Calculated properties

compound & case & theory & remark & result \\
\hline
F$_{2}$ adsorption complex on OH-covered amorphous SiO$_{2}$, with 4.1 OH groups/nm² & molecular adsorbate, areal density 0.69 nm⁻² & r²SCAN+rVV10 & one small patch, and a learned potential made the glass; the surface is metastable, as it has a lower form; at best metastable, as a reacted form is lower in r2SCAN+rVV10 & net Bader charge on the adsorbate -0.22 e; vacuum level shift on adsorption 0.20 eV \\
adsorbed BI$_{3}$ on bare Cu(111) & molecular adsorbate, areal density 1.14 nm⁻² & r²SCAN+rVV10 & at best metastable, as a reacted form is lower in r2SCAN+rVV10 & net Bader charge on the adsorbate -0.50 e; work function change on adsorption -0.72 eV \\
SiH$_{2}$F on Ni-terminated δ-Ni$_{2}$Si(100), axes b < a < c & - & rev-vdW-DF2 & - & net Bader charge on the adsorbate 0.11 e; work function change on adsorption (one adsorbate per 1.05 nm²) 0.17 eV; highest harmonic wavenumber of the adsorbate 1530 cm-1 \\
MoO(CH$_{3}$)Cl$_{3}$_ads on molybdenum (111) & - & rev-vdW-DF2 & some starts fell apart, so it may be short-lived & net Bader charge on the adsorbate -1.89 e; work function change on adsorption (one adsorbate per 1.2 nm²) 0.32 eV; highest harmonic wavenumber of the adsorbate 3056 cm-1 \\
CH$_{3}$F/Si(100)-(2×1)-H (one H bonded to each dimer atom) & molecular adsorbate, areal density 0.85 nm⁻² & r²SCAN+rVV10 & - & net Bader charge on the adsorbate -0.03 e; vacuum level shift on adsorption -0.44 eV \\
PF adsorbed on Ir(111) & - & rev-vdW-DF2 & - & net Bader charge on the adsorbate 0.22 e; work function change on adsorption (one adsorbate per 1.03 nm²) -0.04 eV; highest harmonic wavenumber of the adsorbate 838 cm-1 \\
adsorbed O atom on C$_{2}$H$_{5}$-precovered Ru(0001), C$_{2}$H$_{5}$ precoverage 5.9 × 10¹⁴ cm⁻² & surface cell area 1.02 nm² & rev-vdW-DF2 & - & net Bader charge on the adsorbate -0.88 e; work function change on adsorption 0.09 eV; highest harmonic wavenumber of the adsorbate 488 cm-1 \\
RhH(CO)_ads on rhodium (111) & - & rev-vdW-DF2 & - & net Bader charge on the adsorbate -0.37 e; work function change on adsorption (one adsorbate per 1.01 nm²) -0.11 eV; highest harmonic wavenumber of the adsorbate 1553 cm-1 \\
Ti(CH3NCH2)(N(CH3)2) adsorbed on Si/Ti-terminated C54-TiSi2(131) (axes a < b < c) & - & rev-vdW-DF2 & - & net Bader charge on the adsorbate 0.00 e; work function change on adsorption (one adsorbate per 1.11 nm²) -0.74 eV; highest harmonic wavenumber of the adsorbate 3012 cm-1 \\
HfCp2Me2 adsorbed on Si0.5Ge0.5(100)-(2×1), with one H on each dimer atom & molecular adsorbate, areal density 0.82 nm⁻² & r²SCAN+rVV10 & one random arrangement of the alloy & net Bader charge on the adsorbate -0.02 e; vacuum level shift on adsorption -0.15 eV \\
Ti(CH3CH(CH3)OH)(CH3CH(CH3)O)2(NH2) adsorbed on N/Ti-terminated TiN(100) & - & rev-vdW-DF2 & - & net Bader charge on the adsorbate -0.20 e; work function change on adsorption (one adsorbate per 1.34 nm²) -0.90 eV; highest harmonic wavenumber of the adsorbate 3455 cm-1 \\
WOCl$_{4}$ adsorption complex on OH-covered amorphous Al$_{2}$O$_{3}$, with 7.2 OH groups/nm² & molecular adsorbate, areal density 0.90 nm⁻² & r²SCAN+rVV10 & one small patch, and a learned potential made the glass; the surface is metastable, as it has a lower form; a bond of the surface opens & net Bader charge on the adsorbate -0.10 e; vacuum level shift on adsorption 0.76 eV \\
BCl3 adsorbed on hydroxylated bixbyite In2O3(111), with 3.4 bridging OH per nm² & coverage 0.56 per nm², intact & r²SCAN+rVV10 & - & net Bader charge on the adsorbate 0.02 e; vacuum level shift on adsorption 0.75 eV \\
AlH(CH$_{3}$) adsorbate on the Al/Ni-terminated NiAl(110) facet & - & rev-vdW-DF2 & - & net Bader charge on the adsorbate 0.61 e; work function change on adsorption (one adsorbate per 0.94 nm²) -0.33 eV; highest harmonic wavenumber of the adsorbate 3027 cm-1 \\
Rh(CH$_{2}$CHCH$_{2}$)(CO) adsorbate on the Al/Rh-terminated RhAl(110) facet & - & rev-vdW-DF2 & - & net Bader charge on the adsorbate -0.80 e; work function change on adsorption (one adsorbate per 1.01 nm²) -0.45 eV; highest harmonic wavenumber of the adsorbate 3131 cm-1 \\
atomic O adsorbed on bare β-Si3N4(10-10) & coverage 0.76 per nm² & r²SCAN+rVV10 & a bond of the surface opens & net Bader charge on the adsorbate -1.63 e; vacuum level shift on adsorption -0.35 eV; magnitude of the adsorbate's Hirshfeld spin moment 0.00 μB \\
CH$_{3}$N(C)CH$_{3}$ adsorbate on the Al/Co-terminated CoAl(110) facet & - & rev-vdW-DF2 & - & net Bader charge on the adsorbate -0.51 e; work function change on adsorption (one adsorbate per 0.91 nm²) -1.06 eV; highest harmonic wavenumber of the adsorbate 3040 cm-1 \\
adsorbed SiH$_{4}$ on the hydroxylated ($\bar{1}$11) surface of monoclinic HfO$_{2}$, with 2.3 terminal and 2.3 bridging OH groups per nm² & molecular adsorbate, areal density 0.76 nm⁻² & r²SCAN+rVV10 & - & net Bader charge on the adsorbate 0.19 e; vacuum level shift on adsorption 0.12 eV \\